crystal & functional & remark & result \\
\hline
gas-phase reaction [AlHMe2]2 → 2 AlHMe2 & PBE0-D3(BJ) & not checked against measurements & dissociation enthalpy at 298 K 153.6 kJ/mol; reaction entropy at 298 K and 1 bar 188 J/(mol K) \\
gas-phase reaction [Ga(NHMe)3]2 → 2 Ga(NHMe)3 & r²SCAN-D4//PBE0-D3(BJ) & not checked against measurements & dissociation enthalpy at 298 K 167.4 kJ/mol \\
the gas-phase reaction [B(SiMe3)3]2 → 2 B(SiMe3)3 & ωB97M-V//PBE0-D3(BJ) & not checked against measurements; a species has a lower, rearranged form; the dimer is a loose pair & dissociation enthalpy at 298 K 51.4 kJ/mol; Gibbs energy of reaction at 298 K and 1 bar -19 kJ/mol; Gibbs energy of reaction at 500 K and 1 bar -67 kJ/mol; Gibbs energy of reaction at 700 K and 1 bar -114 kJ/mol \\
gas-phase reaction [Zn(SMe)2]2 → 2 Zn(SMe)2 & r²SCAN-D4//PBE0-D3(BJ) & not checked against measurements & dissociation enthalpy at 298 K 137.8 kJ/mol \\
the gas-phase reaction Zr2F8 → 2 ZrF4 & RPBE//PBE0-D3(BJ) & not checked against measurements & dissociation enthalpy at 298 K 33.1 kJ/mol \\
the gas-phase reaction [Lu(OtBu)3]2 → 2 Lu(OtBu)3 & ωB97M-V//PBE0-D3(BJ) & not checked against measurements & dissociation enthalpy at 298 K 333.6 kJ/mol; Gibbs energy of reaction at 298 K and 1 bar 252 kJ/mol; Gibbs energy of reaction at 500 K and 1 bar 194 kJ/mol; Gibbs energy of reaction at 700 K and 1 bar 136 kJ/mol \\
gas-phase reaction [Ca(NMe2)2]2 → 2 Ca(NMe2)2 & r²SCAN-D4//PBE0-D3(BJ) & not checked against measurements & dissociation enthalpy at 298 K 260.9 kJ/mol \\
gas-phase reaction [B(SH)3]2 → 2 B(SH)3 & PBE0-D3(BJ) & not checked against measurements; the dimer is a loose pair & dissociation enthalpy at 298 K 15.5 kJ/mol; reaction entropy at 298 K and 1 bar 136 J/(mol K) \\
gas-phase reaction [In(OMe)3]2 → 2 In(OMe)3 & PBE0-D3(BJ) & not checked against measurements & dissociation enthalpy at 298 K 216.4 kJ/mol; reaction entropy at 298 K and 1 bar 193 J/(mol K) \\
gas-phase reaction Sc2Cl6 → 2 ScCl3 & CCSD(T)//PBE0-D3(BJ) & not checked against measurements & dissociation enthalpy at 298 K 214.5 kJ/mol \\
gas-phase reaction [WH5]2 → 2 WH5 & ωB97M(2)//PBE0-D3(BJ) & not checked against measurements; far from the other functionals & dissociation enthalpy at 298 K 425.3 kJ/mol \\
the gas-phase reaction [BeI2]2 → 2 BeI2 & ωB97M-V//PBE0-D3(BJ) & not checked against measurements & dissociation enthalpy at 298 K 91.9 kJ/mol; Gibbs energy of reaction at 298 K and 1 bar 48 kJ/mol; Gibbs energy of reaction at 500 K and 1 bar 14 kJ/mol; Gibbs energy of reaction at 700 K and 1 bar -19 kJ/mol \\
gas-phase reaction Co2(CO)8 → 2 Co(CO)4 & ωB97M(2)//PBE0-D3(BJ) & not checked against measurements; far from the other functionals; the dimer is a loose pair & dissociation enthalpy at 298 K 242.6 kJ/mol \\
gas-phase reaction [Ag(OMe)]2 → 2 Ag(OMe) & PBE0-D3(BJ) & not checked against measurements & dissociation enthalpy at 298 K 162.9 kJ/mol; reaction entropy at 298 K and 1 bar 164 J/(mol K) \\
the gas-phase reaction [Zn(vinyl)Cl]2 → 2 Zn(vinyl)Cl & CCSD(T)//PBE0-D3(BJ) & not checked against measurements & dissociation enthalpy at 298 K 76.4 kJ/mol \\
gas-phase reaction Ta2Cl10 → 2 TaCl5 & r²SCAN+rVV10//PBE0-D3(BJ) & not checked against measurements & dissociation enthalpy at 298 K 57.0 kJ/mol \\